Computed values

Within TASK, O-site C complexed with added H near the boundary between amorphous Al2O3 and the (001) face of bixbyite In2O3 (0.4 angstroms inside the Al2O3 (amorphous) from interface 1) (remark: one site in one model; one charge is only metastable; the passivant doesn't stay bonded at the defect; the defect moves or rebonds away from this site; includes a wider rearrangement of the stack; an unsure charge correction; the same calculation in HSE06 missed its lab check) is found to have an E(+5/+4) − EV in bixbyite In2O3 of 2.93 eV.